First-principles data

- amorphous SiO$_2$ surface with a coverage of 4.1 OH/nm², etch step (*O)3SiF + HBr(g) → (*O)2SiBrF + *OH (HBr breaking the Si-O back bond), reacting Si: initial d(Si-F) = 1.56 Å, d(Si-O) = 1.61, 1.62, 1.63 Å, 1.63 Å bond broken, 1.45 nm² supercell: r2SCAN+rVV10 (remark: one patch of a glass that a learned potential made; one site of one small amorphous model; the surface is metastable, as it has a lower form; charges from the smooth valence density) total Bader charge of the atoms that came from the gas (at the transition state) 0.04 e, total Bader charge of the atoms that came from the gas (with the products adsorbed) 0.01 e